Computed values

CBr3F in Pnma by DD-RSH-CAM → calculated Eg^dir 6.646 eV
Zr2PbB in R-3m by r²SCAN+rVV10 → calculated energy gap 0.00 eV
LaLuSc2Se6 in P3m1 by PBEsol → unit-cell parameter a 4.394 Å, c-axis lattice parameter 14.73 Å, D_calc 5.915 g/cm^3, average nearest-neighbor distance 2.770 Å, min. La–1NN distance 2.851 Å, longest La–neighbour distance in the first coordination sphere 3.377 Å
VTaS4 in P21212 by r²SCAN+SOC → DOS within ~0.4 eV of EF 0.655 states/eV per atom
C9H11ClN2O in P-1, at 1 GPa by SCAN+rVV10 (remark: doubtful) → hole effective mass (harmonic mean over directions) 1.707 m0
lime (CaO), -2.4% (110) biaxial strain by MACE-MPA-0 (machine-learned potential) → total energy per atom referenced to zero strain 12.30 meV/atom, average in-plane stress (σxx + σyy)/2 (tensile > 0) -6.011 GPa
VCrB2 in Amm2, +0.75% (001) biaxial strain by r²SCAN → longest Cr–neighbour distance in the first coordination sphere 2.286 Å, (001) out-of-plane strain -0.339 %
Bi3O4Br in P4/mmm by LAK → electron effective mass m* 0.30 m0
Ti5C3P2 in R-3m by r²SCAN → unit-cell parameter a 3.173 Å, c-axis lattice parameter 41.60 Å, D_calc 4.633 g/cm^3, average nearest-neighbor distance 2.228 Å
HfZr2Mn3 in P-3m1, magnetic ordering: ferromagnetic by SCAN → magnetization M 1.38 μB per atom
Ru6Al5Pb in Cmmm by r²SCAN → atomic volume 14.1 A^3/atom
InGaAlSb3 in Cm by GW (G0W0@r²SCAN) (remark: doubtful: the k-mesh, or the interpolation on it, may be too coarse) → calculated energy gap 1.15 eV
Y6Sc2O in Fm-3m by LDA → calculated energy gap 0.00 eV
ReNi7 in P-6m2 by r²SCAN → DOS within ~0.2 eV of EF 1.348 states/eV per atom
Ba2Lu2O5 in P4/mmm by r²SCAN → hole effective mass (harmonic mean over directions) 1.604 m0, Hill-averaged shear modulus GH 31.68 GPa, Hill Young's modulus EH 86.38 GPa, c11 155.3 GPa, c12 145.0 GPa
beta-SnS, under uniaxial strain of +1.6% in the [010] direction by HSEsol (remark: doubtful: the k-points may have missed a band edge, or a crossing of bands) → calculated Eg^dir 1.136 eV [measured: unstrained SnS (orthorhombic, Pnma): smallest direct gap 1.3 eV (bulk)]
Mo2ZnC in R3m by PET-OMAD-S (machine-learned potential) → atomic volume 12.9 A^3/atom
Zn3Sb2 in C2/m by r²SCAN → E_f -0.05 eV atom⁻¹ [measured: Zn3Sb2 (phase not stated): formation enthalpy -30.5 kJ/mol, or -0.0632 eV/atom (298 K)]
wurtzite MnSe by mTASK (remark: not the ground state) → magnetization M 2.50 μB per atom
C38-type MnAlGe by HSE06 → DOS within ~0.2 eV of EF 0.330 states/eV per atom, spin polarisation near the Fermi level -32.92 %, largest on-site spin moment 3.368 Bohr magnetons [measured: ordered moment 1.7 μB (Cu2Sb type, for Mn, M(I) site)]
PbCd2ZnSe4 in Cm, +0.8% (010) biaxial strain by B3LYP → calculated energy gap 1.24 eV
Ga2Al5P4As3 in R3m by r²SCAN → hole effective mass (harmonic mean over directions) 0.316 m0
PuI3 in P63/m by PBEsol → magnetization M 1.25 μB per atom
MnFe4Co4Ni in P4mm by PBEsol → largest on-site spin moment 2.296 Bohr magnetons